2H-tungsten disulfide, Ni_W defect by HSE06 -> transition level above valence band (0/-1) 0.66 eV, transition level below conduction band (0/-1) 0.92 eV, transition level above valence band (-1/-2) 1.35 eV, transition level below conduction band (-1/-2) 0.23 eV
MgGe2O5 (P-1), Mg_Ge defect, site multiplicity 1, Wyckoff letter b, coordinates 0, 0, 0.5 by HSE06 -> transition level above valence band (-1/-2) 1.48 eV, transition level below conduction band (-1/-2) 3.18 eV
La4Zr3O12 (P1), Vac_O defect, 1a position with (x, y, z) = (0.66, 0.49, 0.18) by HSE06 -> transition level above valence band (-1/-2) 5.33 eV, transition level below conduction band (-1/-2) 0.14 eV
Pb(OH)I (Pnma), Pb vacancy by r²SCAN with HSE06 band edges -> transition level above valence band (+2/0) 0.45 eV, transition level below conduction band (+2/0) 3.24 eV, transition level above valence band (-1/-2) 0.83 eV, transition level below conduction band (-1/-2) 2.86 eV